Crystal  Symmetry  Theory  Remark  ScZnSn–ScCdSn mixing energy (P63/mmc endmembers as reference) [meV/atom]
Sc₄Zn₃CdSn₄  Imm2  DFT (r2SCAN)  doubtful: the cell and its end members may not have kept one structure  9.309